[DFT (r2SCAN)] BiAlCrO6 (P42nm): average on-site force constant of Bi = 434 N/m, average on-site force constant of Al = 245 N/m, average on-site force constant of Cr = 378 N/m, average on-site force constant of O = 221 N/m
[DFT (r2SCAN)] GaOF (P41212): average on-site force constant of Ga = 341 N/m, average on-site force constant of O = 302 N/m, average on-site force constant of F = 125 N/m
[HSE06+SOC] SnHgAg₂Te₂S₂ (No. 5): intrinsic carrier density at 300 K = 3.5e+13 cm^-3, intrinsic carrier density at 600 K = 3.8e+16 cm^-3, intrinsic carrier density at 900 K = 5.9e+17 cm^-3
[HSE06+SOC] Mg₂CuLaS₄ (No. 63), electrons: S (600 K, doping 1e+18 cm⁻³) = -481 μV/K, S (600 K, doping 1e+19 cm⁻³) = -286 μV/K, S (600 K, doping 1e+20 cm⁻³) = -120 μV/K
[DFT (r2SCAN)] Ti6Si2B (P-62m): average on-site force constant of Ti = 185 N/m, average on-site force constant of Si = 170 N/m, average on-site force constant of B = 158 N/m
[HSE06+SOC] FeSe2 (Pa-3): intrinsic carrier density at 900 K = 1.4e+16 cm^-3
[DFT (r2SCAN)] ordered Mg₀.₅Cd₀.₅S (No. 8), T = 300 K: lattice thermal conductivity = 8.1 W/m-K, lattice thermal conductivity κ_pure of isotopically pure material = 8.3 W/m-K, phonon thermal conductivity for a grain size of 100 nm = 3.9 W/m-K, phonon thermal diffusivity = 5.2 mm²/s, volumetric specific heat at constant volume = 1.56 MJ/(m³ K), anharmonic phonon linewidth as a percentage of phonon frequency (weighted by heat capacity) = 1.3
[r2SCAN+SOC] Al₂MgSi₂ (No. 164), electrons (remark: The undoped crystal's own electrons and holes change the coefficient by 10 μV/K or more up to 10²⁰ per cm³ at 300 K, up to 10²¹ at 600 K and up to 10²¹ at 900 K, and the second set's often at heavier doping and lower temperature too. Those values hang on the overlap, and on giving electrons and holes the same relaxation time. r2SCAN can close a real gap. HSE06 gives these bands no gap): S (300 K, doping 1e+18 cm⁻³) = -16 μV/K, S (300 K, doping 1e+19 cm⁻³) = -16 μV/K, S (300 K, doping 1e+20 cm⁻³) = -18 μV/K, S (300 K, doping 1e+21 cm⁻³) = -27 μV/K
[DFT (r2SCAN)] HfCrCuS₄ (No. 74), T = 300 K: frequency at 50% cumulative lattice thermal conductivity = 38 cm-1, frequency at 90% cumulative lattice thermal conductivity = 122 cm-1
[r2SCAN+SOC] SrHf(BO3)2 (R-3), holes: peak thermoelectric power factor per relaxation time at 300 K = 18 ×10¹⁰ W/(m K² s), peak thermoelectric power factor per relaxation time at 600 K = 26 ×10¹⁰ W/(m K² s), peak thermoelectric power factor per relaxation time at 900 K = 25 ×10¹⁰ W/(m K² s)
[DFT (r2SCAN)] Heusler SnTiRu₂ (No. 225), T = 600 K: third-order force as a percentage of the second-order force for classical thermal displacements = 17, percent 4-phonon contribution to τ⁻¹ of heat-carrying phonons = 11, percentage of lattice thermal conductivity from wave-like tunnelling = 2
[r2SCAN+U] MnBa₃Sb₂O₆ (No. 164): square root of the per-axis mean-square displacement (MSD) of Ba at 298 K = 0.091 Å, square root of the per-axis mean-square displacement (MSD) of Mn at 298 K = 0.080 Å, square root of the per-axis mean-square displacement (MSD) of Sb at 298 K = 0.076 Å, square root of the per-axis mean-square displacement (MSD) of O at 298 K = 0.105 Å
[HSE06+SOC] cubic InKRb₂F₆, electrons: peak thermoelectric power factor per relaxation time at 300 K = 3.1 ×10¹⁰ W/(m K² s), peak thermoelectric power factor per relaxation time at 600 K = 8.5 ×10¹⁰ W/(m K² s), peak thermoelectric power factor per relaxation time at 900 K = 15 ×10¹⁰ W/(m K² s)
[r2SCAN+rVV10] Au₂SbF₈ (No. 12) (remark: without LO-TO splitting): highest-frequency Γ mode without LO–TO splitting = 689 cm-1
[HSE06+SOC] CaGeSe₂ (No. 6): intrinsic thermopower at 600 K = -71 μV/K, intrinsic thermopower at 900 K = -61 μV/K
[r2SCAN+SOC] CsTh₂P₃O₁₂ (No. 15), electrons (remark: The electrons are so heavy that they may hop rather than move in bands, which the calculation assumes): S (900 K, doping 1e+18 cm⁻³) = -850 μV/K, S (900 K, doping 1e+19 cm⁻³) = -652 μV/K, S (900 K, doping 1e+20 cm⁻³) = -453 μV/K, S (900 K, doping 1e+21 cm⁻³) = -253 μV/K